{"formula": "Mo", "sg": "Im-3m", "case": "defect pair of titanium and off-center fluorine, each replacing one molybdenum atom,, 108-site supercell, 2.07 Å apart, on lattice sites 2.73 Å apart, sharing 1 host neighbour, F beside 3 Mo", "xc": "DFT (r2SCAN)", "remark": "this method missed its lab check on indium's pairs in Cu and Ag; may include binding to the vacancy beside F", "binding energy Eb (positive values indicate an attractive interaction) [eV]": 0.395}
{"formula": "Ru", "sg": "P6_3/mmc", "case": "interstitial-interstitial B–H complex, 96-site supercell, 2.33 Å apart, sharing 3 host neighbours, B beside 6 Ru, H beside 6 Ru", "xc": "RPBE on rescaled r2SCAN geometries", "remark": "not checked against measurements", "binding energy Eb (positive values indicate an attractive interaction) [eV]": -0.073}